Calculated properties

Task: estimate the DFT-PBE result for a free-standing 2D crystal of MoS$_2$.
Answer: conduction band minimum below the vacuum level 4.2 eV

Task: estimate the DFT (LDA) result for AsAu$_2$P$_2$Sc (space group #187).
Answer: electronic density of states near the Fermi level (within about 0.2 eV) 0.300 states/eV per atom